Computed values

HSE06 predicts that a defect pair of a boron-for-silicon substitution and a boron-for-silicon substitution (B_Si–B_Si) in beta-Si3N4 (in its lowest form at each charge) (remark: the pair may not be bound; not checked against measurements) has a ΔE_form at ε_vol = -1.5% (hydrostatic), q = -2, EF at VBM of -337 meV, a ΔE_form at ε_vol = +1.5% (hydrostatic), q = -2, EF at VBM of 320 meV, a ΔE_form (-2% biaxial strain, (001) plane, q = -2, EF at VBM) of -769 meV, a ΔE_form (+2% biaxial strain, (001) plane, q = -2, EF at VBM) of 636 meV, a change in defect formation energy at -1% strain under uniaxial stress along [100] for charge state -2, most favorable orientation, Fermi level at the VBM of -116 meV and a change in defect formation energy at +1% strain under uniaxial stress along [100] for charge state -2, most favorable orientation, Fermi level at the VBM of 90 meV.

HSE06 on r2SCAN+rVV10 geometries gives monoclinic (P21/c) HfO2 with V on 3.12% of the cation sites and N on 1.56% of the anion sites (stress-free, one quasi-random Hf31VO63N cell) (remark: not checked against measurements) an energy referenced to the polar Pca21 structure of -69.5 meV per formula unit.

ωB97X-D3(BJ) predicts that the abstraction saddle point of the gas-phase reaction PtCl2(CO)2 + SiH3 → PtCl(CO)2 + SiH3Cl (doublet path) has an imaginary frequency ν‡ (absolute value) of 61 cm-1, a Pt–Si bond length (additional bond between the reactants) of 2.42 angstrom, a Mayer bond order of the extra platinum–silicon bond connecting the two reactant fragments of 0.65, a Cl–Si bond length (additional bond between the reactants) of 3.08 angstrom, a Mayer bond order of the extra chlorine–silicon bond connecting the two reactant fragments of 0.13 and a Σq_Hirshfeld (atoms of reactant 1) of 0.03 e.

PBE0-D3(BJ)//ωB97X-D3(BJ) predicts that the dissociation of C2H5Cl into CH3CHCl and H in the gas phase (parent molecule: chloroethane) (remark: not checked against measurements) has a 0 K bond dissociation energy of 3.92 eV.

ωB97M-V/SMD//B3LYP-D4 gives the first transition state in the aqueous cleavage of the Si-H bond of Si(OSiH3)3-H (a cluster model of silicon's native oxide) by F⁻ (3 further explicit waters, etchant at 1 mol/L, associative path; at this point: Si-F forms) a Wiberg bond order (WBO) of the silicon–hydrogen bond to the leaving group of 0.83, an IAO partial charge of the central Si of 1.65 e, an IAO charge on the leaving H of -0.22 e and a WBI(Si–F, forming) of 0.21.

r2SCAN on HSE06 geometries predicts that N on O's site next to a vacancy of O in monoclinic ZrO2 (space group P21/c) (charge 0, spin 1/2, on the O site with 4 Zr at a mean 2.21 Å and the O site with 3 Zr at a mean 2.09 Å, about C1 symmetry, nucleus: Zr with 5 O at 2.06 to 2.29 Å and 1 N at 2.09 Å, 3.48 Å from the atom with the most spin) has a net unpaired spin inside the atomic Voronoi polyhedron of 0.183 electrons.

LAK + Landauer transport gives the C-doped asymmetric Σ75 (3 -4 0)/(2 -11 10) grain boundary (52.2°) in CsCl-type NiAl (lowest arrangement found, 1.63 solute atoms per nm²) (remark: the same calculation in r2SCAN missed its lab check on pure metals' clean boundaries; the solute changed the boundary's structure; may not be converged) a solute-induced increase in specific grain boundary resistance of 0.036 fΩ m², an area-normalized resistance of 0.814 fΩ m², an average electron reflection coefficient, incident from the (3 -4 0) grain of 45.3 %, an average electron reflection coefficient, incident from the (2 -11 10) grain of 45.9 % and a conductance per area from the Landauer formula of 0.5603 ×10¹⁵ S/m².

detailed balance with unit sticking on rev-vdW-DF2 gives adsorbed SiH2I2 on Si-terminated C54-TiSi2(111) (remark: this method missed its lab check on binding energies; a pose with a barely broken bond is lower; some starts fell apart, so it may be short-lived) a log10 of the desorption rate constant in s⁻¹ at 200 °C of 11.8, a log10 of the desorption rate constant in s⁻¹ at 300 °C of 12.6 and a log10 of the desorption rate constant in s⁻¹ at 400 °C of 13.1.

rev-vdW-DF2 gives the reaction Co(tmeda)Cl* + Al(CH3)3Cl* → Co(tmeda)(CH3)Cl* + Al(CH3)2Cl* on Al/Co-terminated CoAl(110) (tmeda: tetramethylethylenediamine) (remark: this method puts whole depositions too far uphill) a ΔrE for separately adsorbed species of -0.32 eV.

RPBE//PBE0-D3(BJ) predicts that the gas-phase reaction CH3CH(CH3)NCHCH3 → CH3CHCH2 + CH3CHNH (remark: the same calculation in ωB97M-V missed its lab check on main-group barriers) has a ΔH‡(298 K), single step of 237.3 kJ/mol.

r2SCAN+rVV10//rev-vdW-DF2 predicts that CH3C(CH2)CH2* → CH3C(CH)CH2* + H* on Mo(110) (remark: the same calculation in rev-vdW-DF2 missed its lab check) has an Ea from the adsorbed reactant of 0.57 eV.

RPBE on r2SCAN geometries predicts that one impact of a neutral 15 eV He atom on bare W(100) (incident along the normal, on a line that passes 0.81 Å from W at the top and 1.67 Å from W 1.5 Å below the top, slab at 0 K, at the moment of the greatest force on the projectile) (remark: not checked against measurements; one trajectory, not a mean) has a potential energy relative to the slab at rest and the projectile at infinity of 9.66 eV.